Calculated properties

We ran HSEsol on Pd9Al2Bi (P4/mmm, no. 123) and found that its density of states within about 0.4 eV of the Fermi level is 0.401 states/eV per atom. When Bi substituting for Sb in Ni3Sb (Pm-3n) (1 in 8) is calculated with r²SCAN+SOC, the density of states within about 0.4 eV of the Fermi level is 1.098 states/eV per atom. When a Pb dopant on an Ag site (site 2 of 4) in Ag7Cu2 (P-3m1, no. 164) (substituted fraction x = 1/28) is calculated with HSE, the density of states within about 0.4 eV of the Fermi level is 0.246 states/eV per atom. We ran AM05 on a neutral Co-on-Sn antisite defect in SnCo3Ge2 (P6/mmm, no. 191) (36-atom supercell) and found that its density of states within about 0.4 eV of the Fermi level is 0.719 states/eV per atom, its spin polarisation near the Fermi level is -8.60 %, its net spin moment of the cell is 3.969 μB and its largest spin moment on one atom is 2.128 μB. We ran MVS on Ru5Si3 (Pbam, no. 55) and found that its density of states within about 0.4 eV of the Fermi level is 0.776 states/eV per atom. We ran r²SCAN on a neutral vacancy on the Co sublattice in CoGa5 (I4/mcm, no. 140) (24-atom supercell) and found that its density of states within about 0.4 eV of the Fermi level is 0.329 states/eV per atom. When Fe9Co2Pt (P4/mmm, no. 123) is calculated with optB88-vdW, the density of states within about 0.4 eV of the Fermi level is 0.716 states/eV per atom, the spin polarisation near the Fermi level is -31.56 % and the largest spin moment on one atom is 2.714 μB. When SrMgAl3 (I-4m2) is calculated with HSEsol, the density of states within about 0.4 eV of the Fermi level is 0.249 states/eV per atom. We ran r²SCAN on InGa3As3Bi (Cm) and found that its density of states within about 0.4 eV of the Fermi level is 0.150 states/eV per atom. When neutral C in an interstitial position in HfZr3 (Pmm2, no. 25) (32-atom supercell) is calculated with r²SCAN, the density of states within about 0.4 eV of the Fermi level is 0.867 states/eV per atom. We ran r²SCAN+D3(BJ) on neutral H in an interstitial position in TaVSi (P-62m, no. 189) (27-atom supercell) and found that its density of states within about 0.4 eV of the Fermi level is 0.464 states/eV per atom, its spin polarisation near the Fermi level is -38.16 %, its net spin moment of the cell is 10.54 μB and its largest spin moment on one atom is 1.218 μB. When SrCa3Pd4Cu2Ge6 (Cm, no. 8) is calculated with r²SCAN, the density of states within about 0.4 eV of the Fermi level is 0.507 states/eV per atom and the energy of mixing from Ca2Pd2CuGe3 and Sr2Pd2CuGe3 in the Amm2 structure is 2.591 meV/atom. We ran DFT-LDA on a neutral vacancy on the O sublattice (site 2 of 2) in La2IrRhP2O2 (P-4m2, no. 115) (32-atom supercell) and found that its density of states within about 0.4 eV of the Fermi level is 0.507 states/eV per atom. We ran r²SCAN+SOC on neutral He in an interstitial position in Ti3NbPt12 (P4/mmm, no. 123) (32-atom supercell) and found that its density of states within about 0.4 eV of the Fermi level is 0.822 states/eV per atom. We ran r²SCAN on La5Ag2Sb (I4/mcm) and found that its density of states within about 0.4 eV of the Fermi level is 1.194 states/eV per atom. We ran r²SCAN on a C dopant on a N site (site 2 of 2) in Ga6N2PAs3 (P1, no. 1) (substituted fraction x = 1/4) and found that its density of states within about 0.4 eV of the Fermi level is 0.121 states/eV per atom.